Computed values

According to a collision-limit estimate on CCSD(T)//PBE0-D3(BJ) with Lindemann falloff, the gas-phase reaction cyclo[C(O)CH2CHCHCHCHCHCH] → cyclo[C(O)CHCHCHCHCHCHCH] + H (remark: not checked against measurements; a species has a lower, rearranged form) has a log10 of an upper bound on the rate constant in s⁻¹ (300 °C, in 100 Pa of N2) of -16.9.